Q: What does r2SCAN molecular dynamics give for the recoil ejection of F from the surface of initially bare Al(100), then modified (added F: 18.9 per nm²) (kick along the outward normal to the F atom, which has 1 F-Al bond to the surface and lies 0.01 Å below the highest atom, 1.27 nm² cell at 0 K) (remark: this method missed its lab check on differences between elements' cohesive energies; from the kinematics of one elastic head-on hit from behind, so not a sputtering threshold)?
A: The E_min for He ions to deliver the threshold recoil is 15.5 eV, the E_min for Ne ions to deliver the threshold recoil is 8.93 eV, the E_min for Ar ions to deliver the threshold recoil is 10.2 eV, the E_min for Kr ions to deliver the threshold recoil is 14.8 eV, the E_min for Xe ions to deliver the threshold recoil is 20.2 eV and the minimum incident electron energy to transfer the threshold recoil energy is 72.2 keV.